Simulation summary

crystal; space group; measured; method; result
GeSi9; I-4, tetragonal; Si0.9Ge0.1 (alloy, Fd-3m): thermal conductivity = 10 W/(m K) (323 K, approximate value, thin film); r²SCAN; "softest optical mode frequency at q = 0 (negative if unstable) 158.9 cm^-1; Tr(κL)/3 at 300 K 56.43 W/m-K; κL (⊥ c, 300 K) 56.37 W/m-K; phonon thermal conductivity along the c-axis at 300 K 56.55 W/m-K; Tr(κL)/3 at 300 K with zero isotopic mass variance 61.43 W/m-K"
francium calcium hydride (Fr2CaH4); I4/mmm, tetragonal; -; r²SCAN; "softest optical mode frequency at q = 0 (negative if unstable) 38.83 cm^-1; average ε∞ 3.259; mean long-wavelength refractive index 1.805; refractive index difference ne − no -0.019"